First-principles data

| Compound | System | Method | Remark | Initial-state In 1s binding-energy shift (relative to its element's mean in the defect-free film) [eV] | Initial-state In 1s binding-energy shift (relative to the same atom without the defect) [eV] |
|---|---|---|---|---|---|
| low-density non-crystalline InGaZnO₄ (mass density 4.75 g/cm³) | In atom (bonded to 6 O; 3.62 Å from the defect) at an O vacancy holding one H (charge +1; as H on metal; the missing O was bonded to 1 In, 1 Ga and 2 Zn; nearest metals Zn at 1.7 Å, Zn at 1.9 Å, Ga at 2.2 Å, In at 2.5 Å and Zn at 3.1 Å) | DFT (r2SCAN) | not checked against measurements; a learned potential made the glass; without the cell's charged background, about 0.2 eV higher per unit of positive charge; with the core hole its sign may differ | 0.22 | 0.01 |